First-principles data

- MnFePt6 [P4/mmm]: PET-OMat-S (machine-learned potential) shear modulus (Hill average) 77.53 GPa, Young's modulus (Hill average) 205.3 GPa, elastic constant C11 263.1 GPa, elastic constant C12 161.0 GPa, elastic constant C13 159.2 GPa, elastic constant C33 262.2 GPa
- MoS2, sheet, +1% uniaxial strain along a shortest lattice vector: GGA-PBE electron affinity 4.3 eV
- WCrO₆ [Cmmm, No. 65]: PET-OMAD-S (machine-learned potential) (remark: without LO-TO splitting) highest zone-center phonon 993 cm-1
- CeRuPO [P4/nmm, No. 129], at 20 gigapascals: MACE-MPA-0 (machine-learned potential) volume 14 Å³/atom